DFT results

Within DFT (r2SCAN), a Ru_Ge center in Zr3GeO8 in I-42m, No. 121 (substitution level 1/4) is found to have a substitution energy of 3.96 eV.
Measurements on AgGaS2 (I-42d) find a band gap of 2.76 eV (298 K). Within DD-RSH-CAM, chalcopyrite AgGaS2 in I-42d is found to have a calculated widest gap near the Fermi level of 2.716 eV and a calculated gap between filled and empty levels of 2.716 eV.
Within DFT (r2SCAN), a Cu_Ni center (next to 4 Al and 8 Ni) in AlNi6Zr in P4/mmm, No. 123 (substitution level 1/24) is found to have a density of states within about 0.4 eV of the Fermi level of 0.612 states/eV per atom.
Within DFT (LDA), a Ti_i^0 center in cubic spinel cadmium indate (relative to the pure elements, supercell of 28 atoms) (remark: doubtful: it includes the strain energy of another functional's geometry) is found to have a formation energy of -0.36 eV.
Within PBEsol+DMFT, Co5Ni2Ge4 in P3m1 is found to have a largest lasting moment of a d shell in the paramagnet of 0.836 μB and a largest instantaneous moment of a d shell of 1.597 μB.
Within HSEsol, a (010) slab of PdAg2F4 (about 9 Å thick, orientation given in the ordered crystal's axes, with chlorine in place of the outermost fluorine) is found to have a calculated smallest direct gap of 3.002 eV.
a (10-10)-oriented In2Mg7 surface in P-31m, No. 162 (d_slab = 9.5 Å) was studied in WC, where its surface energy equals 0.76 J/m².
Within DFT (r2SCAN), Y5Sc3C2N2S4 in Cm is found to have a density of 4.622 g/cm³, a mean distance to the nearest neighbour of 2.479 Å, a lattice constant a of 12.45 Å, a lattice constant b of 7.132 Å, a lattice constant c of 7.401 Å and a β of the conventional cell of 123.8 °.